[DFT (PBEsol)] PuAl4 (Imma), (100) surface, 4.4 Å film (remark: not the ground state): work function Φ = 3.7 eV
[DFT (r2SCAN)] HfPt2Se8Ti, Al incorporated on the Pt sublattice (Al_Pt) (site 1 of 2) in a sheet, 1 in every 4 substituted: work function Φ = 5.9 eV
[r2SCAN+SOC] rhombohedral InNTi2 (#166), (11-20)-oriented surface, t_film = 7.7 Å: work function Φ = 3.7 eV
[PBEsol+D3(BJ)] monoclinic AuIn3Sr2 (#8), (010)-oriented surface, t_film = 9.7 Å: work function Φ = 3.6 eV
[DFT (r2SCAN)] tetragonal InPd7 (#139), (100)-oriented surface, t_film = 5.9 Å: work function Φ = 4.9 eV
[DFT (r2SCAN)] Hf4NiGe4 (C2/m), (110) surface, 3.5 Å film: work function Φ = 4.5 eV
[DFT (LDA)] Mo2Pd3, (001)-oriented slab, ~10 Å slab cut parallel to {100} of the cubic parent structure, with Ni occupying the outermost Pd sites: work function Φ = 4.6 eV
[SG4] orthorhombic GeNiTa (#62), (010)-oriented surface, t_film = 3.7 Å: work function Φ = 4.4 eV
[WC] monoclinic GaIn3N6Sc2 (#12), (100)-oriented surface, t_film = 4.8 Å (remark: doubtful): work function Φ = 3.7 eV
[DFT (PBEsol)] Ba4SiGe (R-3m), (11-20) surface, 11.1 Å film: work function Φ = 2.4 eV
[hybrid DFT (HSE06)] tetragonal Al5NbNi2 (#139), (100)-oriented surface, t_film = 7.9 Å: work function Φ = 4.4 eV
[r2SCAN+D4] Au5Ag4 (I4/mmm), (100) surface, 17.3 Å film: work function Φ = 4.7 eV
[DFT (r2SCAN)] hexagonal Pd5Pt (#187), (11-20)-oriented surface, t_film = 8.2 Å: work function Φ = 4.8 eV
[DFT (PBEsol)] orthorhombic Hf2Rh3Zr3 (#71), (100)-oriented surface, t_film = 5.1 Å: work function Φ = 3.9 eV
[WC] Mg3Y3Rh2Zn (P-62m), (10-10) surface, 6.4 Å film: work function Φ = 2.6 eV
[DFT (r2SCAN)] tetragonal Hf3Pd2Ti (#99), (110)-oriented surface, t_film = 6.8 Å: work function Φ = 3.9 eV